Calculations on an Au3In2Bi2(001) slab in C2/m (11.5 Å thick) with SG4 yield a work function Φ of 3.73 eV. With DFT-r2SCAN, we obtain for the (11-20) surface of Y3AsS2 in P-3m1 (9.8 Å film) a work function Φ of 2.83 eV. Calculations on a body-centered cubic V(111) slab (16.2 Å thick) with DFT-HSE06 yield a work function Φ of 3.98 eV. Experimentally, V (bcc, Im-3m) has a work function of 4.09 eV (thermal work function). With DFT-PBEsol, we obtain for a Zr4CrZn3(110) slab in P4/mmm (11.6 Å thick) a work function Φ of 4.12 eV. With DFT-PBEsol, we obtain for a ScAsTe(100) slab in P4/nmm (3.9 Å thick) a work function Φ of 5.03 eV. With DFT-PBEsol, we obtain for an Y4Ir2Pd(10-11) slab in R-3m (8.2 Å thick) a work function Φ of 2.80 eV. With HSE12s, we obtain for the (010) surface of Sr2AgAl in P21/m (11.6 Å film) a work function Φ of 2.72 eV. With DFT-r2SCAN, we obtain for a Ta3W2Mo(11-20) slab in P3m1 (6.8 Å thick) a work function Φ of 4.83 eV. With BEEF-vdW, we obtain for a Pt2AuZn6(100) slab in C2/m (8.1 Å thick) a work function Φ of 4.62 eV. Calculations on a Fr2NbBr6(110) slab in Fm-3m (15.2 Å thick) with HISS yield a work function Φ of 4.71 eV. With r2SCAN+rVV10, we obtain for an Y3NiIn2Ga3(10-10) slab in P-62m (12.3 Å thick) a work function Φ of 3.62 eV. Calculations on a V4MoMn5(110) slab in P4/mmm (8.1 Å thick) with HISS yield a work function Φ of 4.89 eV. Calculations on Sc incorporated on the Te sublattice in a sheet of Te2As2Se (site fraction 1/24) with DFT-PBEsol (remark: doubtful) yield a work function Φ of 4.73 eV. With HSE12s, we obtain for a Sr3Pd2Sn3(010) slab in C2/m (11.7 Å thick) a work function Φ of 3.64 eV. Calculations on a Mg2YAu2(100) slab in I4/mmm (4.0 Å thick) with DFT-r2SCAN yield a work function Φ of 3.69 eV. Calculations on a HfTi2N2(100) slab in Immm (4.6 Å thick) with DFT-r2SCAN yield a work function Φ of 3.24 eV.